Within r2SCAN, Sc<sub>4</sub>ZrPd [P4/mmm] is found to have a bulk modulus of 72 GPa.
YbMnSb<sub>2</sub> [P4/nmm] was studied in r2SCAN, where its bulk modulus equals 46 GPa.